First-principles data

| Crystal | Case | Functional | Remark | +2/+1 transition energy with respect to the valence-band top of monoclinic HfO2 [eV] |
|---|---|---|---|---|
| H atom in an interstitial position near the boundary between monoclinic HfO2(001) and amorphous SiO2 | 0.6 Å into the monoclinic HfO2 from interface 2, bonded to 1 O at charge +2, bonded to 1 Hf + 1 Si at charge -1 | TASK | one site in one model; one charge is only metastable; its depth differs with its charge; the same calculation in HSE06 missed its lab check | -0.58 |